First-principles data

hydroxylated monoclinic HfO2(001), with 7.6 bridging OH per nm², surface Hf atom (bonded to 6 O, and to N of the adsorbate; 1.1 Å below the adsorbate-free surface's top heavy atom) beside intact adsorbed pyridine, coverage 0.95 per nm² | HSE06 ΔSCF on r2SCAN+rVV10 geometries (remark: its lab check passed, but had no case like this; less sure for a transition metal in a compound) | Hf 4f7/2 BE shift from the substrate signal -0.07 eV